Experimentally, TlFe2Se2 (I4/mmm) has a = 3.89, c = 14 Å. TlFe2Se2 in #139 was studied in GGA-PBEsol, where its a equals 3.607 angstrom, its c lattice constant equals 15.01 angstrom, its ρ_calc equals 8.060 g cm⁻³, its average distance from each atom to its closest neighbor equals 2.608 angstrom and its shortest nearest-neighbor distance equals 2.430 angstrom.

Within r²SCAN, Mg substituting for Mn in Ba3Mn2WO9 in P-3m1 (1 in 4) is found to have an a of 5.679 angstrom, a c lattice constant of 6.992 angstrom, a mean dopant–neighbour distance over the 6 closest atoms of 2.127 angstrom and a per-atom volume change ΔV/V_0 of -0.433 %.

Within r²SCAN, a lead-for-manganese substitution (PbMn) in L21 AlCo2Mn (12.5% Pb substitution) is found to have an a of 5.737 angstrom, a mean dopant–neighbour distance over the 8 closest atoms of 2.541 angstrom and a per-atom volume change ΔV/V_0 of 4.054 %.

Within r²SCAN, HgAuS in #12 is found to have an a of 6.461 angstrom, a cell length b of 7.014 angstrom, a c lattice constant of 7.308 angstrom, a ρ_calc of 9.528 g cm⁻³, an average distance from each atom to its closest neighbor of 2.363 angstrom and a β angle of the conventional unit cell of 115.3 degrees.

AlNi7 in #225 was studied in r²SCAN, where its a equals 7.006 angstrom.

Within r²SCAN, an antimony-for-silicon substitution (SbSi) (site 2 of 2) in Pt4Ti4GeSi3 in #121 (1 in every 6 substituted) is found to have an a of 5.932 angstrom, a c lattice constant of 11.87 angstrom, a mean dopant–neighbour distance over the 4 closest atoms of 2.651 angstrom and a per-atom volume change ΔV/V_0 of 2.316 %.

Within GGA-PBEsol, Pt3SSe3Te2 in #1 is found to have an a of 3.826 angstrom, a cell length b of 4.981 angstrom and a c lattice constant of 10.11 angstrom.

A germanium-for-oxygen substitution (GeO) in rutile (titanium dioxide) (1 in every 32 substituted) was studied in r²SCAN, where its a equals 4.667 angstrom, its c lattice constant equals 2.965 angstrom, its mean dopant–neighbour distance over the 3 closest atoms equals 1.884 angstrom and its per-atom volume change ΔV/V_0 equals 3.459 %.